DFT results

crystal & symmetry & theory & remark & average electron effective mass [m_0] \\
\hline
In8S3Se5 & Cm & r2SCAN+D3(BJ) & - & 0.14 \\
Ba5Bi2O2 & C2/m & N12 & - & 0.14 \\
Cd6MgS2Te8Zn3 & P1 & GGA-PBEsol & doubtful: it relaxed to a cell whose proportions differ from the given one's by over 8% & 0.08 \\
AgCl3Mg & R-3 & r2SCAN-L & - & 0.37 \\
CdHgSe4Zn2 & I-4 & LDA & - & 0.04 \\
CdGa4SSb4 & R3m & r²SCAN & - & 0.04 \\
Pb8S5Se3 & P2/m & r²SCAN & doubtful & 0.17 \\
PtS6Sn2 & C2/m & optB88-vdW & - & 0.45 \\